Simulation summary

| formula | method | remark | reaction energy for dissociation at 0 K [eV] |
|---|---|---|---|
| LaF⁻ → F⁻ + La (gas phase) | ωB97M-V//ωB97X-D3(BJ) | not checked against measurements; includes a large, rough spin-orbit shift; an atom's spin-orbit lowering may be too small | 3.96 |
| gas-phase dissociation HfEt(NMe2)2⁺ (rearranged) → Hf(NMe2)2 + C2H5⁺ | ωB97M-V//ωB97X-D3(BJ) | not checked against measurements | 5.38 |